Computed values

crystal  case  method  remark  Bader charge of Al (ground state) [e]  Bader charge of Al (with the core hole, counting its charge) [e]
a-Al2O3 functionalized with OH at 7.2 groups/nm²  surface Al atom (bonded to 4 O, and to Cl of the adsorbate; 1.5 Å below the adsorbate-free surface's top heavy atom) beside reacted SiHCl3 (split into Cl2H2OSi (with OH from the slab, with no bond to the surface) and Cl (on Al)), adsorbed at an areal density of 0.90/nm²  r²SCAN on r²SCAN+rVV10 geometries  one small patch, and a learned potential made the glass; the surface is metastable, as it has a lower form; other products may be lower  2.48  2.87